First-principles data

When ordered Hf$_{3}$Te$_{1.5}$Se$_{0.5}$ (Amm2, No. 38) is calculated with SCAN+rVV10, the energy of formation is -0.72 eV/atom.